[HSE06] In3SbTe2 (Immm, orthorhombic), at 0.5 GPa: calculated band gap = 0.0 eV
[AM05] LiGaSeS (I212121, orthorhombic): calculated band gap = 2.6 eV
[HSE06] LaCa4Mg (P4/mmm), on the lattice of SrCa4Mg: calculated band gap = 0.0 eV
[DD-RSH-CAM] SnSi4O9 (C2, monoclinic), on the lattice of SnGe4O9: calculated band gap = 6.6 eV
[HSE06] Hf4ZnN2S (P-6m2, hexagonal): calculated band gap = 0.0 eV
[HSE06] CsC (Immm, orthorhombic): calculated band gap = 4.1 eV
[HSE06] GaAlAsBi (R3m, rhombohedral): calculated band gap = 0.0 eV
[r2SCAN] Sc8Zr2MgZn (I4/mmm, tetragonal): calculated band gap = 0.0 eV
[PBEsol] Y2MnFe3Al4C2 (Fmmm): calculated band gap = 0.0 eV
[r2SCAN] monoclinic AlNbO4, +3% uniaxial strain along [010]: calculated band gap = 3.9 eV
[HSE06] tetragonal SrRuO3 (I4/mcm, tetragonal), +1% biaxial strain in the (110) plane, other dimensions held: calculated band gap = 0.0 eV [expt.: unstrained SrRuO3 (Pnma): band gap 0 eV (a metal, no gap)]
[HISS+SOC] Be2HgZnTe4 (P3m1): calculated band gap = 1.5 eV
[HISS+SOC] NbMo2 (Cmcm, orthorhombic), at 4 GPa: calculated band gap = 0.0 eV
[HSE06] Cd3ZnHgSe4Te (Cm, monoclinic): calculated band gap = 1.2 eV
[PBEsol] CdSe (R3m, rhombohedral): calculated band gap = 0.5 eV [expt.: CdSe (wurtzite, P63mc): band gap 1.73 eV (at Γ)]
[r2SCAN] CdPbSSe (P-6m2, hexagonal): calculated band gap = 0.9 eV